Crystal & Symmetry & Case & Method & Remark & Result \\
\hline
Ge1 Si1 Ta1 Zr1 & Pmm2, no. 25 & - & LDA & - & volume 16.7 Å³ per atom \\
ordered AlP0.5As0.5 & P3m1, no. 156 & (11-20) in-plane biaxial strain of -3% & PBEsol & - & static ε_r 11.1 \\
C1 V1 W1 & Pna21, no. 33 & - & r2SCAN & - & E_form -0.38 eV atom⁻¹ \\
Ge1 O12 Si4 Sn1 & C2, no. 5 & - & HSE06@PBE & - & calculated band gap 5.52 eV \\
manganese(II) telluride & Fm-3m, no. 225 & under an applied pressure of 3 GPa & r2SCAN & - & net magnetic moment μ 2.41 Bohr magnetons per atom \\
lead monoxide & - & 2D sheet, in-plane ε_xx = ε_yy = +0.5% & HSE06 & - & calculated direct band gap 3.359 eV \\
zinc-blende HfC & F-43m & - & rSCAN & - & volume 15.9 Å³ per atom \\
Bi1 Ge1 Sb1 Te4 & - & 2D sheet & LDA & doubtful & CBM depth below vacuum 4.98 eV \\